1. non-modulated tetragonal Ni₂FeGa: r²SCAN spectral reflectance R(λ) at 450 nm 57 %, spectral reflectance R(λ) at 550 nm 57 %, spectral reflectance R(λ) at 633 nm 53 %, spectral reflectance R(λ) at 650 nm 51 %
2. triclinic C₂₀H₂₈Br₂N₈ in P1̄, no. 2: r²SCAN+rVV10 n(C 2p) per atom summed over filled states 2.9, C 2p-band center vs. VBM (occupied states) -4.88 eV, n(H 1s) per atom summed over filled states 0.7, H 1s-band center vs. VBM (occupied states) -5.26 eV, n(N 2p) per atom summed over filled states 3.1, N 2p-band center vs. VBM (occupied states) -4.45 eV
3. Zr6ZnSn2 in P-62m: r²SCAN λ_dip (reflectance) 440 nm, minimum reflectance of the dip 41 %
4. monoclinic Hg₂NiF₈ in C2/m, no. 12: r²SCAN+U+rVV10 cell volume per atom 12.8 Å³/atom
5. monoclinic Cs₂NpSnTe₄ in P2/m, no. 10: r²SCAN+rVV10 total magnetic moment per atom 0.00 μB per atom
6. orthorhombic NaSn₂Cl₅ in Pnnm, no. 58, Mössbauer hyperfine parameters of 119Sn: r²SCAN+rVV10 average Mössbauer isomer shift (IS) referenced to CaSnO₃ or SnO₂ 3.87 mm/s
7. rhombohedral SrEu₂V₂O₈ in R3̄m, no. 166: r²SCAN computed E_gap 0.34 eV
8. triclinic ZnIn₂Te₃Se in P1, no. 1: r²SCAN+rVV10 hole eff. mass (17° from [11̄0]) 0.26 mₑ, hole effective mass at 17° from the c axis 0.58 mₑ, hole eff. mass (27° from [110]) 1.8 mₑ
9. monoclinic CeAs₂P₃ in P2₁/m, no. 11: r²SCAN average volume of cerium atoms by Bader partitioning 21.1 Å3, average volume of arsenic atoms by Bader partitioning 24.8 Å3, average volume of phosphorus atoms by Bader partitioning 20.2 Å3
10. tetragonal Ni₉InSb₂ in P4/mmm, no. 123: r²SCAN computed E_gap 0.00 eV
11. rhombohedral K₄La₃InO₈ in R3̄m, no. 166: HSE06 computed E_gap 3.72 eV
12. monoclinic ScPtZn₃ in P2₁/m, no. 11: r²SCAN electronic density of states at the Fermi level N(EF) 0.23 per eV per atom
13. trigonal BaV₂O₆ (barium metavanadate) in P3̄1m, no. 162: r²SCAN energy spacing of the two uppermost valence bands 0.42 eV
14. Mn3Rh4Si in I4/mmm: r²SCAN CIE 1976 lightness 76, a* value 1, b* 4, chroma in the CIE L*a*b* colour space 4
15. cubic MgPdAgIn in F4̄3m, no. 216: r²SCAN ωp 8.19 eV, Fermi velocity vF (rms) 12.6 ×10⁵ m/s, interconnect figure of merit ρλ 9.32 ×10⁻¹⁶ Ω m²
16. A15 W₃Si: r²SCAN electronic density of states at the Fermi level N(EF) 0.38 per eV per atom